First-principles data

With r²SCAN, we obtain for the (0001) surface plane of Ti3O (titanium oxide) in P-31c, No. 163 (outermost layer a half layer of O, subsurface 3 Ti) a γ_surf of 1.98 J/m².